DFT-r2SCAN predicts that Ni-substituting Mg at the [001] symmetric tilt Σ5 (310) grain boundary in CsCl-type NiAl (substituting for Ni 1.2 Å from the boundary plane, one solute atom per 0.78 nm²) (remark: not checked against measurements) has an E_seg relative to a substitutional site in bulk NiAl (negative if bound) of -1.13 eV.